Within ωB97M-V//r²SCAN+rVV10, the reaction O-Ta(NMe2)4* + H2O → O-Ta(NMe2)3(OH)* + HNMe2 (co-reactant's ligand exchange; following O-H* + Ta(NMe2)5 → O-Ta(NMe2)4* + HNMe2; the grafted Ta is bonded to one O of the surface) on α-cristobalite SiO2(101) with single silanols (one OH per surface Si) at 4.9 per nm² (cell cross-section 1.63 nm² parallel to the surface) (remark: r2SCAN+rVV10 missed its lab check on barriers) is found to have an activation barrier (from the adsorbed state) of 0.34 eV, a transition-state energy (relative to the separated reactants) of -0.31 eV, a reverse barrier (from the adsorbed products) of 1.14 eV and an overall barrier (largest rise from any state to a later one, desorption included) of 1.05 eV.
the transition state of the gas-phase reaction Si(CH3)3(OCH3) + SiF(OSiH3)3 → SiF(CH3)3 + Si(OCH3)(OSiH3)3 (singlet path; second reactant: a molecular model of a fluoride; surface modeled: silica) was studied in ωB97X-D3(BJ), where its magnitude of the imaginary frequency equals 135 cm-1 and its total Hirshfeld charge on the first reactant's atoms equals 0.13 e.